Computed values

dried amorphous SiO2, with strained, exposed Si and 1.4 free OH per nm², reaction [C6H5N]H* + HfCl4 → [C6H5N]HfCl3* + HCl at a full inhibitor layer of aniline (bound by aniline → C6H6N* + H*; 1.4 per nm²), 1.45 nm² cell, gas at 10 Pa | transition-state theory on rev-vdW-DF2//r2SCAN+rVV10 (remark: not checked against measurements; from a constrained structure, not a true saddle; one patch of a glass that a learned potential made; the slab has a lower form; with estimated vibrations) | log10 of the first-order rate constant for reaction of the adsorbed species, in s⁻¹, at 250 °C: -0.3